First-principles data

[HSE06 on r²SCAN geometries] InGaZnO₄ in the amorphous phase, In atom (bonded to 6 O; to 5 O without the defect; 2.88 Å from the defect) at interstitial H (charge -1; as a hydroxyl; nearest metals Zn at 2.4 Å, Zn at 2.6 Å, In at 2.8 Å, In at 2.8 Å and In at 2.9 Å) (remark: such values missed their lab check, which had only other elements; a learned potential made the glass; it may ionize in a larger cell; metals trap two of the electrons, and in HSE06 such forms are almost never as stable as charge +1; the sign means little, as η is near 1): quadrupole coupling C_Q of ¹¹⁵In = -273 MHz
[r2SCAN] indium gallium oxide (amorphous, 3 In per 1 Ga), In atom (with a share of the trapped electrons; neighbours O at 2.10, 2.13, 2.21 and 2.21 Å; nearest metal In at 3.11 Å; 4.67 Å from the defect) at interstitial H (charge -1; as a hydroxyl; nearest metals In at 2.5 Å, In at 2.5 Å, In at 2.8 Å, In at 3.0 Å and In at 3.1 Å) (remark: such values missed their lab check, which had only other elements; a learned potential made the glass; it may ionize in a larger cell; metals trap two of the electrons, and in HSE06 such forms are almost never as stable as charge +1; includes a lasting rearrangement of the glass): quadrupole coupling C_Q of ¹¹⁵In = 196 MHz, field-gradient asymmetry η = 0.53
[HSE06 on r²SCAN geometries] amorphous In-Ga-Zn oxide (In:Ga:Zn = 2:1:1), In atom (bonded to 6 O at 2.03 to 2.40 Å), defect-free, quenched sample 4 (remark: such values missed their lab check, which had only other elements; a learned potential made the glass): quadrupole coupling C_Q of ¹¹⁵In = 318 MHz
[LAK on r²SCAN geometries] non-crystalline In–Ga–Zn oxide with [In]:[Ga]:[Zn] = 4:1:1, In atom (bonded to 5 O; to 6 O without the defect; 2.28 Å from the defect) at an O vacancy (charge +2; the missing O was bonded to 4 In; nearest metals In at 2.3 Å, In at 2.3 Å, In at 2.5 Å, In at 2.6 Å and Ga at 3.7 Å) (remark: such values missed their lab check, which had only other elements; a learned potential made the glass): quadrupole coupling C_Q of ¹¹⁵In = 171 MHz
[r2SCAN] In₂O₃ in the amorphous phase, In atom (bonded to 5 O and 1 H; to 5 O without the defect; 2.34 Å from the defect) at an O vacancy holding one H (charge +1; as H on metal; the missing O was bonded to 3 In; nearest metals In at 2.3 Å, In at 2.7 Å, In at 2.8 Å, In at 2.8 Å and In at 3.6 Å) (remark: such values missed their lab check, which had only other elements; a learned potential made the glass): quadrupole coupling C_Q of ¹¹⁵In = 215 MHz, field-gradient asymmetry η = 0.66
[r²SCAN with semicore states] amorphous In-Ga-Zn oxide (In:Ga:Zn = 4:2:3), In atom (bonded to 6 O at 2.02 to 2.39 Å), defect-free, quenched sample 4 (remark: such values missed their lab check, which had only other elements; a learned potential made the glass): quadrupole coupling C_Q of ¹¹⁵In = 205 MHz
[r2SCAN] amorphous In-Ga-Zn oxide (In:Ga:Zn = 10:1:1), In atom (bonded to 6 O; to 5 O without the defect; 3.35 Å from the defect) at an O vacancy holding one H (charge +1; as H on metal; the missing O was bonded to 3 In; nearest metals In at 1.9 Å, In at 2.2 Å, In at 2.8 Å, In at 3.3 Å and In at 3.6 Å) (remark: such values missed their lab check, which had only other elements; a learned potential made the glass): quadrupole coupling C_Q of ¹¹⁵In = 138 MHz, field-gradient asymmetry η = 0.82